DFT results

Q: What does hybrid DFT (HSE06) give for RaCO3 (R3m, no. 160)?
A: The computed Eg is 5.9 eV.

Q: What does DFT (PBEsol) give for Mg3Ag12Hg3Ga2 (R32, no. 155)?
A: The magnetization M is 0.0 μB/atom.

Task: estimate the hybrid DFT (HSE06) result for CaOsCdH6 (F-43m, no. 216).
Answer: computed Eg 4.2 eV

Q: What does r2SCAN, from the Fermi surface give for NbGeSb (P4/nmm)?
A: The mean plasma energy ħω_p is 2.17 eV.